free-standing ZrO2 slab (parent phase: polar orthorhombic Pca21, orientation: (010), cation layers: 6), polar axis c, at -3% biaxial strain, bare by PBEsol on r²SCAN+rVV10 geometries (remark: not checked against measurements) => γ_surf (mean of both faces, relative to the equally strained crystal) 1.80 J m-2, energy above the unstrained bulk P21/c phase 586.6 meV per cation, total energy of the uncleaved crystal at matching strain relative to that of undeformed monoclinic bulk (space group P21/c) 113.4 meV per cation, magnitude of the vacuum potential step across the slab 0.03 eV
free-standing Hf0.5Zr0.5O2 slab (parent phase: polar orthorhombic Pca21, orientation: (100), cation layers: 6), polar axis c, Hf and Zr in alternate planes, 1×2 cell, bare by LDA on r²SCAN+rVV10 geometries (remark: not checked against measurements) => γ_surf (mean of both faces) 1.82 J m-2, total energy relative to the bulk m-phase (P21/c) 526.6 meV per cation, energy of the parent bulk crystal relative to the bulk monoclinic (P21/c) phase 43.3 meV per cation, electron potential energy in vacuum outside the positive polar surface minus that outside the negative one -0.17 eV